Simulation summary

DFT (PBE) gives a sheet of AlPS4 an ionization potential of 6.19 eV.
PBEsol+D3(BJ) predicts that a freestanding sheet of GaTe has an ionization potential of 5.24 eV.
DFT (PBEsol) gives a sheet of PbS (remark: doubtful) an ionization potential of 6.91 eV.
DFT (PBEsol) gives a freestanding sheet of W3S4Se2 (+4.5% in-plane biaxial strain) (remark: doubtful) an ionization potential of 5.13 eV.
PBE+SOC predicts that a sheet of CaHI (on the lattice of CaHBr) has an ionization potential of 5.90 eV.
DFT (PBEsol) gives a freestanding sheet of ordered In0.75Ga0.25S (+1% in-plane biaxial strain) (remark: doubtful) an ionization potential of 6.38 eV.
DFT-LDA gives a freestanding sheet of WSeTe (-0.5% in-plane biaxial strain) (remark: doubtful) an ionization potential of 5.54 eV.
DFT (PBEsol) gives a freestanding sheet of InS an ionization potential of 6.40 eV.
r2SCAN meta-GGA gives a freestanding sheet of MnCl3 an ionization potential of 6.78 eV.
DFT (PBEsol) gives a freestanding sheet of GeBi2SeTe3 (remark: doubtful) an ionization potential of 5.10 eV.
HSE06@PBE gives a sheet of Hf2ZrS3Se3 (+2% uniaxial strain along a shortest lattice vector) an ionization potential of 6.33 eV.
DFT (PBE) predicts that a freestanding sheet of InBr3 has an ionization potential of 7.36 eV.
HSE06@PBE predicts that a sheet of Bi4SeTe5 (remark: doubtful: the k-points may have missed a band edge, or a crossing of bands) has an ionization potential of 5.57 eV.
DFT (PBE) predicts that a freestanding sheet of Sn3Se4S2 (uniaxial strain of +2% in the sheet plane, transverse to the shortest primitive vector, no Poisson relaxation) has an ionization potential of 6.31 eV.
HSE06+D3(BJ) predicts that a freestanding sheet of In5GaTe2Se4 (remark: doubtful) has an ionization potential of 6.02 eV.
r2SCAN meta-GGA predicts that a freestanding sheet of AlIn4GaTe3Se3 (-0.75% in-plane biaxial strain) (remark: doubtful) has an ionization potential of 5.74 eV.
HSE06@PBE gives a sheet of Ga2SeS (+3% biaxial strain in its plane) an ionization potential of 6.34 eV.
DFT (PBE) predicts that a freestanding sheet of CaH2O2 (-3% in-plane biaxial strain) has an ionization potential of 4.85 eV.
DFT (PBEsol) gives a sheet of GeSSe (+2% biaxial strain in its plane) (remark: doubtful) an ionization potential of 6.19 eV.
DFT (PBE) predicts that a freestanding sheet of ordered W0.5Mo0.5Te2 (uniaxial strain εyy = +1.5%, y in-plane and ⊥ shortest lattice vector) has an ionization potential of 4.79 eV.
HSE06 hybrid DFT gives a sheet of W2Mo2S7Se (+0.5% biaxial strain in its plane) (remark: doubtful) an ionization potential of 6.07 eV.
DFT (PBEsol) gives a freestanding sheet of W2ZrS3Se3 (remark: doubtful) an ionization potential of 5.70 eV.
HSE06 hybrid DFT gives a freestanding sheet of HfSTe (+0.5% in-plane biaxial strain) (remark: doubtful) an ionization potential of 4.78 eV.
PW91 predicts that a sheet of CaMg2Cl6 has an ionization potential of 8.27 eV.